First-principles data

Task: estimate the GW (G0W0 from r2SCAN) result for a sheet of ordered PbSe$_{0.5}$Te$_{0.5}$ (lattice parameters set to Sn$_{2}$SeTe values).
Answer: calculated smallest direct gap 1.658 eV

Q: What does r2SCAN meta-GGA give for V2InO6 (C2/m) (+2.25% biaxial strain in the (001) plane, other dimensions held)?
A: The magnetic moment is 0.11 μB/atom.